| compound | symmetry | case | theory | remark | result |
|---|---|---|---|---|---|
| α-cristobalite SiO2(101) with 4.9 single silanols per nm² | - | reaction O-Zr(C5H5)(NMe2)2* + H2 → O-ZrH(C5H5)(NMe2)* + HNMe2 (co-reactant's ligand exchange; following O-H* + ZrCp(NMe2)3 → O-Zr(C5H5)(NMe2)2* + HNMe2; the grafted Zr is bonded to one O of the surface), 1.63 nm² cell | RPBE//r2SCAN+rVV10 | not checked against measurements; other bonds change too | reaction energy from separated reactants to separated products -0.60 eV; ΔE (separated reactants → adsorbed products, before desorption) 0.43 eV |
| the reaction CH3CH2OH* → CH3CHOH* + H* on Mo(110) precovered with 1.1 PhMe per nm² | - | 1.75 nm² cell | rev-vdW-DF2 | not checked against measurements | reaction energy relative to isolated adsorbed species, without coadsorbate interactions -0.50 eV |
| interstitial O near the interface of HfO2 on GaN(0001) | - | 1.0 Å into the amorphous HfO2 from interface 1, the Ga face, (0001), of GaN against HfO2, bonded to 2 Ga + 1 N at charge +2, bonded to 1 Ga + 2 Hf at charge -2 | HISS | one site in one model; includes a wider rearrangement of the stack; the defect moves or rebonds away from this site; not converged with the cell's size; the same calculation in HSE06 missed its lab check | E(0/-2) − E_V, with E_V of GaN 1.27 eV |
| ordered Hf0.5Zr0.5O2 | Pc | defect pair of a W atom occupying a Hf lattice site and a vacancy on the Hf sublattice, polar orthorhombic phase, Hf and Zr in alternate (001) planes, charge -3, spin 1/2, about C1 symmetry | DD-PBE0 on HSE06 geometries | - | combined contribution of all hafnium atoms to the net spin magnetisation 0.01 electrons; combined contribution of all oxygen atoms to the net spin magnetisation 0.22 electrons; combined contribution of all tungsten atoms to the net spin magnetisation 0.73 electrons; combined contribution of all zirconium atoms to the net spin magnetisation 0.04 electrons |
| aqueous [Cu(C2H3O2)3]²⁻ | - | T-shaped, singlet, ligand bound by 3 carboxyl O; ligand, in any protonation state: acetate | B3LYP-D4/C-PCM with 12 explicit outer waters | - | average Cu–O(carboxyl) bond length 2.082 Å; number of H-bonds donated to outer-shell waters 0.00; number of solute–outer water hydrogen bonds with the solute as acceptor 10 |
| carbon ingress at the Ni/Si-terminated (010) face of NiSi | - | axes b < a < c, 1.7 C atoms/nm², from its most stable site on the surface to that up to 2.15 Å deep | r2SCAN+rVV10 + harmonic transition-state theory on rescaled rev-vdW-DF2 geometries and vibrations | not checked against measurements; the saddle leads to a state with a displaced host atom | decadic logarithm of the 200 °C rate coefficient in s⁻¹ -2.4; decadic logarithm of the 300 °C rate coefficient in s⁻¹ 0.3; decadic logarithm of the 400 °C rate coefficient in s⁻¹ 2.2 |
| gaseous Ti(OMe)4(AsH3) | - | name: (arsine)tetramethoxotitanium | G0W0@ωB97X-D3(BJ)//ωB97X-D3(BJ) | not checked against measurements | binding energy of occupied level 13, counted from the highest, with levels of like energy grouped 29.9 eV |
| gaseous SbI3 | - | name: antimony triiodide | G0W0@ωB97X-D3(BJ)//ωB97X-D3(BJ) | not checked against measurements | binding energy of occupied level 2, counted from the highest, with levels of like energy grouped 9.6 eV; binding energy of occupied level 3, counted from the highest, with levels of like energy grouped 10.4 eV; binding energy of occupied level 4, counted from the highest, with levels of like energy grouped 11.5 eV; binding energy of occupied level 5, counted from the highest, with levels of like energy grouped 12.2 eV; binding energy of occupied level 6, counted from the highest, with levels of like energy grouped 17.2 eV; binding energy of occupied level 7, counted from the highest, with levels of like energy grouped 21.2 eV |
| diffusion of W along the Σ11 (113)[1-10] symmetric tilt GB in fcc Rh | - | - | r²SCAN | this method missed its lab check | Q along [1-10] (formation + migration) 2.63 eV; Q along [33-2] (formation + migration) 3.61 eV; minimum activation energy over directions, referenced to bulk diffusion -1.54 eV; ΔQ + E_seg for the direction of lowest activation energy, with ΔQ = Q_gb − Q_bulk -1.54 eV |
| BP (F-43m) with 6.25% of the B atoms replaced by Ge (2.7×10²¹ cm⁻³) | - | periodic array of neutral dopants, at the undoped r2SCAN lattice | r²SCAN | the same calculation in HSE06 missed its lab check | SOC-induced change in the optical effective mass (undoped host, rigid-band approximation, same electron concentration) 0.0 % |
| diamond cubic silicon | Fd-3m | defect pair of a substitutional Bi impurity and a substitutional S impurity, charge 0, spin 1/2, about Cs symmetry, nucleus: Si with 4 Si at 2.36 to 2.37 Å, 5.87 Å from the atom with the most spin, mean of 2 alike | r2SCAN on HSE06 geometries | probably depends on the cell's size; the isotropic part lacks core polarization | ²⁹Si a_iso -19.5 MHz; silicon-29 dipolar hyperfine coupling constant (A∥ − A_iso)/2 -0.50 MHz |
| 4H-silicon carbide | P6_3mc | defect pair of a N atom occupying a C lattice site and a S atom occupying a C lattice site, 4H polytype, charge +1, on the C site with 4 Si at 1.88 to 1.90 Å and the C site with 4 Si at 1.89 Å, atom: S with 4 Si at 2.16 to 2.48 Å, part of the defect | r²SCAN | - | ground-state partial charge on sulfur from Bader analysis -1.53 e |
| VN | P-6m2 | Li on V's site | RPBE on r2SCAN geometries | not checked against measurements | solution energy of Li relative to bulk Li and bulk V 2.66 eV |
| amorphous Ga-Zn oxide (Ga:Zn = 1:2) | - | O atom (bonded to 1 Ga and 2 Zn; 3.48 Å from the defect) at an O vacancy holding two H (charge 0; as two H on metals; the missing O was bonded to 4 Zn; nearest metals Zn at 1.6 Å, Zn at 1.8 Å, Zn at 2.3 Å, Zn at 2.6 Å and Zn at 3.4 Å) | r²SCAN | not checked against measurements; a learned potential made the glass; with the core hole its sign may differ | initial-state chemical shift of the O 1s binding energy from its mean in the defect-free film 0.08 eV; initial-state O 1s core-level shift (CLS) from the same atom's binding energy in the pristine structure -0.01 eV |
| non-crystalline Ga2O3 | - | Ga atom (neighbours O at 1.84, 1.84, 1.89, 2.00 and 2.11 Å; nearest metal Ga at 2.96 Å), defect-free, quenched sample 7 | r2SCAN ΔSCF | not checked against measurements; a learned potential made the glass | Ga 2p core-level shift (CLS) from the mean Ga binding energy in the pristine film 0.05 eV |
| monoclinic HfO2 | P21/c | N on O's site next to Sr on Hf's site, charge +2, spin 1/2, on the O site with 3 Hf at a mean 2.08 Å, about C1 symmetry, nucleus: N with 2 O at 1.34 to 1.38 Å, 3 Hf at 2.44 to 2.91 Å and 1 Sr at 2.99 Å, part of the defect and with the most spin | HSE06 | - | atomic p spin population ρ_p (PAW sphere) 0.507 electrons |